First-principles data

h-BN-like Al0.75Sc0.25N with 12.5% Ti and 4.17% compensating vacancies on the cation sublattice, constrained to be planar (σ = 0, single SQS configuration, Al28Sc12Ti6N48) was studied in r²SCAN+rVV10, where its effective coordination number of N equals 4.3 and its mean bond length of N equals 1.995 Å.
Within HSE06, tetragonal (P42/nmc) Hf0.5Zr0.5O2 with Mn on 3.12% of the cation sites and compensating vacancies on 1.56% of the O sites (stress-free, one quasi-random Zr16Hf15MnO63 cell) (remark: not checked against measurements) is found to have a shortest edge of the pseudocubic cell of 5.072 Å, a middle edge of the pseudocubic cell of 5.073 Å and a longest edge of the pseudocubic cell of 5.186 Å.
single yttrium adatom on suspended monolayer PtSe2 (1T polytype) without defects (relaxed adsorption geometry) was studied in r²SCAN+rVV10 (remark: this method missed its lab check), where its distance from the sheet's mid-plane equals 1.74 Å.
An In atom (neighbours O at 2.06, 2.14, 2.24, 2.24 and 2.63 Å; nearest metal Ga at 3.01 Å; 1.98 Å from the defect) with the most spin in its sphere at an O vacancy (charge +1; the missing O was bonded to 1 In, 1 Ga and 1 Zn; nearest metals Ga at 1.7 Å, In at 2.0 Å, Zn at 2.5 Å, Ga at 3.2 Å and Ga at 3.5 Å) in amorphous indium gallium zinc oxide with an atomic ratio of In:Ga:Zn = 1:4:1 was studied in LAK on r²SCAN geometries (remark: not checked against measurements; a learned potential made the glass; the isotropic part lacks core polarization; this form is never the stable one in HSE06), where its isotropic ¹¹⁵In hyperfine coupling equals 1812 MHz, its principal ¹¹⁵In hyperfine value (smallest in size) equals 1735 MHz, its principal ¹¹⁵In hyperfine value (middle in size) equals 1737 MHz and its principal ¹¹⁵In hyperfine value (largest in size) equals 1965 MHz.